formula  symmetry  system  theory  remark  isotropic elastic dipole in charge state 0 (positive for lattice expansion) [eV]
zinc-blende ZnS  F4̄3m, No. 216  substitutional Pb impurity at the Zn site, minimum-energy configuration at every charge state  DD-r2SCAN  not checked against measurements  12.0
MgO (magnesium oxide)  -  substitutional vanadium impurity at the Mg site, minimum-energy configuration at every charge state  HSE06  the supercell may bias an open shell's anisotropy; not checked against measurements  1.8